Simulation summary

DFT-r2SCAN run on one H atom captured in an O vacancy in a-InGaZnO_x (In:Ga:Zn = 1:3:2), charge +1, H coordinated to Ga at 1.62 Å, nearest-neighbour O of H at 2.45 Å (remark: a learned potential made the glass; this method's wavenumbers just missed their lab check) finished: highest H vibrational frequency in the harmonic approximation = 1648 cm⁻¹, Bader charge of H = -0.48 e
transition-state theory on rev-vdW-DF2//r²SCAN+rVV10 run on clean (111) surface of copper, reaction Co(CO)3(NO) → O* + C3CoNO3*, supercell area 0.88 nm², p_gas = 10 Pa (remark: this method missed its lab check on sticking probabilities; with estimated vibrations) finished: activation energy for reaction out of the adsorbed state from the Arrhenius equation at 250 °C = 0.75 eV, log10 of the rate constant from the adsorbed state in s⁻¹ at 250 °C = 6.7, log10 of the rate constant of the reverse reaction in s⁻¹ at 250 °C = -1.1, log10(r_fwd / s⁻¹) per site at 250 °C, reverse reaction neglected = -3.0
DFT-HSE06 run on m-hafnium dioxide, H interstitial defect neighboring a F substitutional on O, charge -1, spin 1/2, on the O site with 3 Hf at a mean 2.08 Å, about C1 symmetry, nucleus: O with 3 Hf at 2.01 to 2.11 Å, 3.53 Å from the atom with the most spin (remark: this charge is never the stable one) finished: principal component of A(¹⁷O) with the smallest absolute value = -2.94 MHz, intermediate-magnitude principal value of the ¹⁷O hyperfine tensor = -3.13 MHz, largest-magnitude principal value of the ¹⁷O hyperfine tensor = -14.0 MHz, core-polarization contribution to the ¹⁷O isotropic hyperfine coupling constant = 2.33 MHz
DFT-PBEsol run on metallic rhodium in Fm-3m, no. 225, O atom adsorption on the (111) surface, unreconstructed, with the A step (close-packed, with a square microfacet), on the vicinal (557) surface with terraces 13.1 Å wide, one O per 8.0 Å of step, with O at the step, in an fcc hollow, bonded to 2 Rh of the terrace and 1 Rh of the step's edge (remark: not checked against measurements; on a coarse k-mesh; may be a saddle) finished: E − E(most stable step site) = 0.30 eV
B3LYP-D4/C-PCM run on transition state in the aqueous cleavage of the Sc-N bond of Sc(OH)2(H2O)-NHSc(OH)2(H2O) (a cluster model of ScN) by water, 3 further explicit waters, in pure water, hydrolysis; at this point: Sc-N breaks and H transfer finished: Sc-N bond distance (bond to the leaving group) = 2.854 Å, imaginary frequency magnitude = 141 cm⁻¹
rev-vdW-DF2 run on CH3NC(CH3)NCH* → CH2NC(CH3)NCH* + H* on Al/Co-terminated CoAl(110) (remark: not checked against measurements) finished: reaction energy E_rxn, non-interacting separate adsorbates = -0.18 eV
LAK on r²SCAN geometries run on a-In–Ga–Zn–O with cation ratio In:Ga:Zn = 5:1:3, O atom (bonded to 3 In at 2.04 to 2.12 Å), non-defective cell, melt-quench realization 2 (remark: such values missed their lab check; a learned potential made the glass) finished: ¹⁷O quadrupole coupling constant (C_Q) = 4.29 MHz
B2GP-PLYP-D3(BJ)//ωB97X-D3(BJ) run on gas-phase ion-pair dissociation e⁻ + OsOCl4 → OsOCl3⁺ + Cl⁻ + e⁻ (remark: not checked against measurements) finished: thermochemical threshold at 0 K = 8.10 eV